Calculated properties

At the PBEsol level, rhombohedral Na<sub>4</sub>HgAs<sub>2</sub> (sodium mercury arsenide) (R-3m) (at the lattice parameters of Na<sub>4</sub>HgP<sub>2</sub>) (remark: without LO-TO splitting) shows an ω<sub>max</sub>(Γ) of 249 1/cm.

According to LDA, SnP (P-3m1) has a density of states within about 0.2 eV of the Fermi energy of 0.220 states/eV per atom and a mean carrier speed at the Fermi energy of 4.970 10⁵ m/s.

At the RPBE level, trigonal TiSiC<sub>2</sub> (P3m1) ((0001) in-plane biaxial strain of +1.5%, no out-of-plane cell relaxation) shows a hole effective mass (harmonic mean over directions) of 0.350 m0.

According to PBE+D3(BJ), trigonal ReWS<sub>3</sub>Se (P3m1) has an E<sub>form</sub> of -0.61 eV per atom.

At the r2SCAN level, Sr2CaHf3O9 (P4/mmm) shows an E<sub>form</sub> of -3.57 eV per atom.

According to optB88-vdW, tetragonal NiSe (nickel selenide) (P4/nmm) has a density of states within about 0.2 eV of the Fermi energy of 1.338 states/eV per atom and a mean carrier speed at the Fermi energy of 2.791 10⁵ m/s.

At the PBEsol level, rhombohedral ordered Mg<sub>0.5</sub>Zn<sub>0.5</sub>O (R-3m) (uniaxial [1-100] strain of -2.4%, laterally clamped) shows a lowest optical phonon frequency at Γ (imaginary shown as negative) of 165.3 1/cm, a mean electronic dielectric constant ε<sub>∞</sub> of 3.974 and a static refractive index n(0) averaged over directions of 1.993.

According to RPBE, trigonal HfZrCrN<sub>3</sub> (hafnium zirconium chromium nitride) (P3m1) has a net magnetization of 0.36 μ_B/atom.